Simulation summary

* 4H-SiC in P63mc, S on C's site next to S on C's site, 4H polytype, charge 0, on the C site with 4 Si at 1.89 Å and the C site with 4 Si at 1.88 to 1.90 Å: DFT-r2SCAN (remark: such values missed their lab check; the frozen core may make Si's shifts 10 to 20% too large) initial-state Si 2p core-level binding energy shift relative to the pristine crystal for an atom 1.8 Å from the defect center -0.30 eV, initial-state Si 2p BE shift vs. pristine bulk (one atom at 2.6 Å from the defect center, lower-valued of 2 distinct environments there) -0.36 eV, average initial-state Si 2p core-level shift (CLS, binding-energy scale) from pristine bulk for 2 atoms in the shell 2.6 Å from the defect center, higher in value of the shell's 2 environments 0.52 eV, initial-state Si 2p core-level shift (CLS) in binding energy vs. pristine bulk, mean over 2 atoms 3.2 Å from the defect centre 0.58 eV, initial-state Si 2p core-level binding energy shift relative to the pristine crystal for an atom 3.6 Å from the defect center 0.62 eV